Task: estimate the r2SCAN result for polar orthorhombic HfO2 (space group Pca2₁) ((111) film, ε_biax = +2%, homogeneous ferroelectric switching, layer-swapping path (polar to spacer, spacer to polar)) (remark: the same calculation in r2SCAN+rVV10 missed its lab check; real films switch at far lower fields).
Answer: intrinsic coercive field from the path's steepest slope (forward) 11.0 MV/cm and intrinsic coercive field from the path's steepest slope (backward) 11.0 MV/cm